Compound & Case & Functional & Remark & Log10 of the net rate per site in s⁻¹, ignoring competing reactions (150 °C) & Log10 of the net rate per site in s⁻¹, ignoring competing reactions (250 °C) & Log10 of the net rate per site in s⁻¹, ignoring competing reactions (350 °C) & Log10 of the net rate per site in s⁻¹, ignoring competing reactions (450 °C) \\
\hline
amorphous SiO2 surface bearing 4.1 OH groups per nm² & reaction Mo(MeCp)(CO)2(NO) → Mo(MeCp)(CO)(NO)* + CO (Mo(MeCp)(CO)2(NO) = dicarbonyl(methylcyclopentadienyl)(nitrosyl)molybdenum), 1.45 nm² cell, gas at 10 Pa & transition-state theory on r2SCAN+rVV10 & this method missed its lab check on sticking probabilities; a lower path may exist; one patch of a glass that a learned potential made; the slab has a lower form; with estimated vibrations & -11.9 & -10.0 & -8.7 & -7.8 \\
hydroxylated monoclinic ZrO2(-111), with 4.5 bridging OH per nm² & reaction O-H* + hexyne → O-(hexyne·H)* (hexyne = 3-hexyne), 1.33 nm² cell, gas at 10 Pa & transition-state theory on ωB97M-V//r2SCAN+rVV10 & r2SCAN+rVV10 missed its lab check on sticking probabilities; a lower path may exist; the product can fall back, so it assumes a further step that takes 1 s & -6.6 & -5.9 & -7.1 & -8.2 \\